Simulation summary

ZnGa2GeN4 (space group I-42m, #121)
functional: DFT-r2SCAN
ordinary refractive index: 2.357
refractive index for polarisation parallel to the c-axis: 2.363

CaInVF6 (space group P312, #149)
functional: r2SCAN+U
centroid of the Ca-projected phonon DOS: 225 cm⁻¹
centroid of the In-projected phonon DOS: 50 cm⁻¹
centroid of the V-projected phonon DOS: 313 cm⁻¹
centroid of the F-projected phonon DOS: 255 cm⁻¹

Mg2AlCr3S8 (space group R-3m, #166), at a temperature of 300 K
functional: DFT-r2SCAN
median mean free path of heat carriers: 140 nm
median group velocity of heat-carrying phonons: 3.6 km s⁻¹
median phonon scattering time for heat-carrying modes: 30 ps

B2 CoGa (space group Pm-3m)
functional: DFT-r2SCAN
Co root mean square displacement (1D RMSD) at 298 K: 0.071 Å
Ga root mean square displacement (1D RMSD) at 298 K: 0.067 Å

Y3O3S (space group R-3, #148), at a temperature of 600 K
functional: DFT-r2SCAN
median mean free path of heat carriers: 30 nm
median group velocity of heat-carrying phonons: 3.2 km s⁻¹
median phonon scattering time for heat-carrying modes: 9.0 ps

CdGa4As4Se (space group R3m, #160)
functional: r2SCAN + spin-orbit coupling
remark: The undoped crystal's own electrons and holes change the coefficient by 10 μV/K or more up to 10¹⁸ per cm³ at 900 K, and the second set's often at heavier doping and lower temperature too. Those values hang on the gap, and on giving electrons and holes the same relaxation time. r2SCAN usually makes a gap too narrow. HSE06 gives these bands a gap of 1.04 eV
ni(600 K): 1e+16 cm⁻³
ni(900 K): 1.8e+17 cm⁻³

Ba3CoRu2O9 (space group P-3m1, #164), at a temperature of 300 K
functional: r2SCAN+U
lattice component of thermal conductivity (κl): 6.3 W/(m·K)
isotopically pure lattice thermal conductivity: 6.4 W/(m·K)
κph with boundary scattering for 100 nm grains: 4.3 W/(m·K)
phononic thermal diffusivity: 2.4 mm²/s
isochoric heat capacity per unit volume: 2.60 MJ/(m³ K)
mode-heat-capacity-weighted average anharmonic linewidth as a percentage of frequency: 1.6

TiFeRuGe (space group F-43m)
functional: DFT-r2SCAN
mean optical dielectric constant: 29.18

Hf6GaBi2 (space group P-62m, #189)
functional: PBEsol + spin-orbit coupling
high-energy cut-off of the phonon spectrum: 35 meV

AgZnGaS3 (space group Cm, #8)
functional: DFT-r2SCAN
total (electronic + ionic) dielectric constant: 9.0

Sc5Bi4Te (space group I4/m, #87)
functional: DFT-r2SCAN
high-energy cut-off of the phonon spectrum: 28 meV

Ba3Ga2O6 (space group I4/mmm), holes
functional: r2SCAN + spin-orbit coupling
Seebeck coefficient (1e+18 cm⁻³ doping, 300 K): 594 μV/K
Seebeck coefficient (1e+19 cm⁻³ doping, 300 K): 396 μV/K
Seebeck coefficient (1e+20 cm⁻³ doping, 300 K): 209 μV/K
Seebeck coefficient (1e+21 cm⁻³ doping, 300 K): 73 μV/K

lanthanum orthotellurate (space group P212121, #19), at a temperature of 300 K
functional: DFT-r2SCAN
lattice component of thermal conductivity (κl): 3.0 W/(m·K)
isotopically pure lattice thermal conductivity: 3.0 W/(m·K)
κph with boundary scattering for 100 nm grains: 2.0 W/(m·K)
phononic thermal diffusivity: 1.4 mm²/s
isochoric heat capacity per unit volume: 2.15 MJ/(m³ K)
mode-heat-capacity-weighted average anharmonic linewidth as a percentage of frequency: 1.8

MoO3 (space group R3c)
functional: DFT-r2SCAN
remark: signs depend on the cell's orientation
electronic part of the linear electro-optic coefficient r51: -4.17 pm/V
electronic part of the linear electro-optic coefficient r33: -6.20 pm/V
electronic part of the linear electro-optic coefficient r22: -1.93 pm/V
electronic part of the linear electro-optic coefficient r13: -3.39 pm/V

BiTa3(PO4)6 (space group R3, #146)
functional: DFT-r2SCAN
ordinary refractive index: 1.785
refractive index for polarisation parallel to the c-axis: 1.757

Na2NiO2 (space group Cmc21, #36), at a temperature of 300 K
functional: r2SCAN+U
κL,a: 22 W/(m·K)
phonon thermal conductivity along b: 4.4 W/(m·K)
κph ∥ c: 3.5 W/(m·K)